Simulation summary

Compound & Space group & Case & Functional & Remark & Result \\
\hline
HZO & P-1 & beryllium-for-zirconium substitution (Be_{Zr}), chemically ordered alloy & r²SCAN & this charge state isn't settled & Bader charge of the Be atom in charge state +2 1.76 e; Bader charge of the Be atom in charge state +1 1.76 e; Bader charge of the Be atom in charge state -2 1.76 e \\
rhombohedral BaTiO3 & R3m & Be on Ba's site & r²SCAN & - & Bader charge of the Be atom in charge state +2 1.75 e; Bader charge of the Be atom in charge state 0 1.75 e \\